Computed values

With rev-vdW-DF2//r2SCAN+rVV10, we obtain for SiMe3(NMe2) adsorbed on α-cristobalite SiO2(101) with 2.4 OSiMe3 and 2.4 OH per nm² (adsorbed as the whole molecule, 0.61 per square nanometre) (remark: not checked against measurements; one of several forms of this termination) an adsorption energy (negative if bound) of -0.46 eV.
Calculations on CO2 adsorbed on Ir(111) precovered with 13.6 F per nm² (1.03 nm² cell) with optB88-vdW//rev-vdW-DF2 (remark: the same calculation in rev-vdW-DF2 missed its lab check on clean surfaces) yield an adsorption energy (negative if bound) of -0.83 eV.
With r2SCAN+rVV10, we obtain for trisilylamine adsorbed on β-Si3N4(0001) with 6.0 F and 6.0 NH per nm² (adsorbed as the whole molecule, 0.67 per square nanometre) (remark: not checked against measurements) an adsorption energy (negative if bound) of -0.51 eV.
With r2SCAN+rVV10, we obtain for adsorbed SO2 on bare Cu(111) (adsorbed as the whole molecule, 1.14 per square nanometre) (remark: this method missed its lab check) an adsorption energy (negative if bound) of -1.13 eV.
Calculations on Mo(CH2CHCH2)Cp(CO)2 adsorbed on Mo(110) precovered with 4.6 NH per nm² (1.75 nm² of surface per periodic cell) with optB88-vdW//rev-vdW-DF2 (remark: the same calculation in rev-vdW-DF2 missed its lab check on clean surfaces) yield an adsorption energy (negative if bound) of -4.47 eV.
With rev-vdW-DF2//r2SCAN+rVV10, we obtain for SrCp2 adsorbed on hydroxylated α-Al2O3(0001), with 15.3 bridging OH per nm² (coverage 0.73 per nm², intact) (remark: not checked against measurements) an adsorption energy (negative if bound) of -1.60 eV.
With RPBE-D3//r2SCAN+rVV10, we obtain for hexafluoroacetylacetone (enol) adsorbed on Si(100)-(2×1), with one Cl on each dimer atom (adsorbed as the whole molecule, 0.85 per square nanometre) (remark: not checked against measurements) an adsorption energy (negative if bound) of -0.29 eV.
Calculations on the HCOOH/monoclinic HfO2(-111) adsorption system, bare surface (adsorbed as the whole molecule, 0.76 per square nanometre) with ωB97M-V//r2SCAN+rVV10 (remark: at best metastable, as a reacted form is lower in r2SCAN+rVV10) yield an adsorption energy (negative if bound) of -1.79 eV.